{"compound": "interstitial H near the interface of Al2O3 on Si(001)", "system": "1.0 Å into the amorphous Al2O3 from interface 2, the lower (001) face of Si against Al2O3, bonded to 1 O at charge +1, bonded to 1 Si at charge -1", "method": "HISS", "remark": "one site in one model; its depth differs with its charge; the same calculation in HSE06 missed its lab check", "ε(+1/-1) − E_VBM, Si [eV]": 1.10}
{"compound": "OH-terminated amorphous InGaZnO4 (6.9 OH nm⁻²)", "system": "band of the skeletal bend at Al bonded to four O (mixed with the Ga-O stretch of O bonded to Al, Ga and Zn; the higher in wavenumber of 2 such; one mode per cell) at the reacting site after the step O-AlMe(OiPr)* + H2O → O-Al(OH)(OiPr)* + CH4 (earlier: AlMe2(OiPr) monomer binds at O-H and loses Me as CH4), simulation cell of 1.2 nm²", "method": "r2SCAN+rVV10", "remark": "one small patch, and a learned potential made the glass; the product may have lower forms; less sure, as it couples to atoms that were held", "band composition (share of the assigned motion) [%]": 25}
{"compound": "V_O–F complex near the a-La2O3/a-SiO2 interface", "system": "distance from interface 1 into the amorphous La2O3: 6.1 Å", "method": "HISS", "remark": "one site in one model; a nearby site is lower; a lower state of another sort isn't counted; a lower structure may be missing; not checked against measurements", "Eb(F) at EF = EV of a-La2O3 (vs. free F atom, Eb > 0 means bound) [eV]": 6.98}
{"compound": "WO3", "space_group": "#14", "system": "Pd(i) defect", "method": "G0W0 from r2SCAN + r2SCAN relaxation energies", "remark": "a lower state may be missing; less sure for a partly filled d or f shell; the host's gap is unsure; not converged with the cell's size; not checked against measurements", "(2+/+) charge transition level above the VBM [eV]": 2.33}
{"compound": "amorphous In-Ga mixed oxide with a molar In-to-Ga ratio of 2:1", "system": "O atom (of a hydroxyl; neighbours In at 2.17 Å (which has 6 O), In at 2.20 Å (6 O), In at 2.44 Å (6 O); H at 1.020 Å; 1.02 Å from the defect) at interstitial H (charge +1; as a hydroxyl; nearest metals In at 2.5 Å, In at 2.6 Å, In at 2.8 Å, Ga at 2.8 Å and In at 3.1 Å)", "method": "r2SCAN ΔSCF", "remark": "a learned potential made the glass; without the cell's charged background, about 0.2 eV higher per unit of positive charge", "O 1s chemical shift in binding energy, referenced to the average of all O sites in the defect-free film [eV]": 1.21}
{"compound": "reaction Rh(acac)3(g) + 15/16 Si2H6(g) → Rh(s) + 15/8 SiH3OC(CH3)(CHC(CH3)(O))(g) + 9/8 CHCOH(g) + 1.406 C2H4(g) + 9/16 CO2(g)", "system": "acac: acetylacetonate", "method": "RPBE//rev-vdW-DF2", "remark": "this method missed its lab check, putting depositions too far uphill", "reaction energy from total electronic energies [eV]": 2.76, "ΔG at 200 °C with each gas at 1 bar [eV]": -0.02, "ΔG at 300 °C with each gas at 1 bar [eV]": -0.55, "ΔG at 400 °C with each gas at 1 bar [eV]": -1.08}
{"compound": "gas-phase dissociative ionization e⁻ + GaMe2(NEtMe) → GaMe(NEtMe) + CH3⁺ + 2 e⁻", "method": "CCSD(T)//ωB97X-D3(BJ)", "remark": "not checked against measurements", "thermochemical onset at 0 K [eV]": 13.13}
{"compound": "wurtzite GaN", "space_group": "P63mc", "system": "B on Ga's site next to interstitial Be, charge 0", "method": "DFT-r2SCAN", "net Bader charge of one nitrogen atom located 1.2 Å from the centre of the defect [e]": -2.08, "q_Bader(N) averaged over 3 atoms 2.0 Å from the defect center [e]": -1.82, "q_Bader(Ga) averaged over 2 atoms 2.8 Å from the defect center [e]": 1.61, "net Bader charge of one gallium atom located 3.0 Å from the centre of the defect [e]": 0.53, "q_Bader(Ga) averaged over 2 atoms 3.1 Å from the defect center [e]": 1.61, "q_Bader(Ga) averaged over 4 atoms 3.3 Å from the defect center [e]": 1.60}